Calculated properties

Compound; Space group; System; Theory; Computed lowest direct bandgap [eV]; expt.
Ga5PSb4; Imm2; -; HSE12; 0.975; -
Rb2TlBr3 (rubidium thallium bromide); Immm, #71; -; TM; 3.804; -
MgCd2STe2; Cm; (010) surface, 4.4 Å film; HSE; 3.256; -
anti-PbCl2-type Rb2Te; -; (0 1 0) slab, 11.0-Å-thick slab; HSE; 2.207; -
Pb3SeTe2; P4/nmm, #129; (1 0 0) slab, 11.3-Å-thick slab; GGA-PBEsol; 0.608; -
CsLaTe2 (cesium lanthanum telluride); R3m, #160; (11-20) slab, 7.0-Å-thick slab; HSE; 2.026; -
ScBi3O6 (scandium bismuth oxide); P2_1/c, #14; -; HSE; 3.486; -
Mo3S3SeTe2; Cm, #8; -; rVV10; 0.783; -
SrS3; Aea2; (010) surface, 4.0 Å film; HISS; 3.079; -
AgAs2; P21/c; -; HISS+SOC; 1.484; -
La2S3; C2/m; -; HISS; 3.352; La2S3 (γ, Th3P4-defect structure, I-43d): optical gap 2.8 eV
BeSTe2Zn2; P6_3mc, #186; (10-10) slab, 3.5-Å-thick slab; r²SCAN; 2.459; -